Task: estimate the harmonic transition-state theory on rev-vdW-DF2 result for CHCHCHCHCHO* + O* → CHCHCCHCHO* + OH* on Ru(0001) (remark: this method missed its lab check on barriers).
Answer: log10 of the forward rate constant in site⁻¹ s⁻¹ at 200 °C and unit coverages -1.1, log10 of the forward rate constant in site⁻¹ s⁻¹ at 300 °C and unit coverages 1.4, log10 of the forward rate constant in site⁻¹ s⁻¹ at 400 °C and unit coverages 3.2 and log10 of the reverse rate constant in s⁻¹ at 300 °C, per site at unit coverages 4.3

Q: What does harmonic transition-state theory on optB88-vdW//rev-vdW-DF2 give for CHC(ads) → C2(ads) + H(ads) on the Mo(321) surface (remark: the same calculation in rev-vdW-DF2 missed its lab check on barriers)?
A: The log10 of the forward rate coefficient in s⁻¹ at 200 °C is 6.2, the log10 of the forward rate coefficient in s⁻¹ at 300 °C is 7.5, the log10 of the forward rate coefficient in s⁻¹ at 400 °C is 8.3 and the log10 of the reverse rate constant in s⁻¹ at 300 °C, per site at unit coverages is 4.3.